Computed values

Compound; System; Method; Remark; ΔEa,app (covered − clean), with gas-phase reference states [eV]
reaction Ru(CH2CHCH2)2(cod)* + O* → Ru(CH2CHCH2)(CH2CCH2)(cod)* + OH* on Ru(0001) precovered with 7.5 O per nm²; 1.59 nm² cell, cod: 1,5-cyclooctadiene; rev-vdW-DF2; "this method missed its lab check on clean surfaces' barriers; the clean surface's cell may differ in width"; 0.91
dissociation of adsorbed SiH2Cl2 into adsorbed SiH2Cl and Cl on the Si-terminated C54-TiSi2(111) surface precovered with 4.4 CH3CH(CH3)O/nm²; 1.36 nm² cell; optB88-vdW//rev-vdW-DF2; "the same calculation in rev-vdW-DF2 missed its lab check on clean surfaces' barriers; the layer has a lower arrangement that the search missed; the surface itself rearranges; counts from the reactant's rearranged layer; the top may be too high, as its layer is in a higher form than the reactant's; the search may have missed a lower arrangement of the layer; getting through the layer probably has a higher barrier; it binds differently on the clean surface; the clean surface's value is doubtful"; 1.22
reaction Rh(EtCp)(cod)* → Rh(cyclo[CCH2CH2CHCHCH2CH2CH])(EtCp)* + H* on Rh(211) precovered with 1.1 (EtCp) per nm²; 1.78 nm² cell, cod: 1,5-cyclooctadiene; RPBE//rev-vdW-DF2; "DFT didn't follow the whole path; it binds differently on the clean surface"; 1.14
the reaction CH3CH2I* → CH2CH2I* + H* on Ir(111) precovered with 2.5 Me-amd per nm²; 1.61 nm² cell, Me-amd: N,N'-dimethylacetamidinate; optB88-vdW//rev-vdW-DF2; "the same calculation in rev-vdW-DF2 missed its lab check on clean surfaces' barriers; the clean surface's cell may differ in width"; 0.90
step MoF5* + Al* → MoF4* + AlF* on Mo(110) with a preadsorbed Al coverage of 14.3 nm⁻²; 1.12 nm² cell; rev-vdW-DF2; "this method missed its lab check on clean surfaces' barriers; the clean surface's value is doubtful"; 1.07
surface reaction SiH3CH3(a) → CH3(a) + SiH3(a) on Si-terminated NbSi2(10-12) with Nb preadsorbed at 16.9 atoms nm⁻²; 1.53 nm² cell; r2SCAN+rVV10//rev-vdW-DF2; "the same calculation in rev-vdW-DF2 missed its lab check on clean surfaces' barriers; the surface itself rearranges; the layer rearranges into a lower form than its reference; the layer is metastable; the clean surface was searched harder than the layer; only an estimate, as no saddle converged"; -2.53
O transfer to the surface (MoOCl4* → MoCl4* + O*) on the Si-terminated (112) slab of tetragonal MoSi2 with a preadsorbed H layer of 7.3 atoms nm⁻²; 1.24 nm² cell; rev-vdW-DF2; "this method missed its lab check on clean surfaces' barriers; the barrier may be too high, as the path starts above the reactants' lowest state; the surface itself rearranges; the layer rearranges into a higher form than its reference, and a lower one may exist; the clean surface's value is doubtful"; 1.51